Pt₃Ru₂ (space group R3̄m), ε_biax = +1.6% in the (0001) plane by BEEF-vdW => V/N 15.4 Å^3/atom
VPdNi2Ge2 (space group P4mm), at 5 GPa by r²SCAN+SOC => V/N 13.0 Å^3/atom